First-principles data

r2SCAN with a full core hole predicts that an O atom (neighbours Ga at 1.79 Å (which has 4 O), Zn at 1.91 Å (4 O), Zn at 1.96 Å (4 O)) in InGaZnO4 (amorphous, low density, 5.24 g/cm³) (quenched structure 1, no defects, broadening of 1 eV, energy axis shifted so the ZnO peak matches experiment) (remark: such values missed their lab check; a learned potential made the glass) has a X-ray absorption onset E_onset at the O K edge (0.25 Mb criterion) of 532.10 eV, an O K-edge absorption centroid position in the 528–548 eV window of 538.43 eV, an oxygen K-edge absorption peak energy (1st of 3 peaks) of 534.4 eV, an energy of the 2nd of 3 peaks in the O K-edge XANES of 536.4 eV and an energy position of peak 3 of 3 in the O K-edge absorption spectrum of 543.7 eV.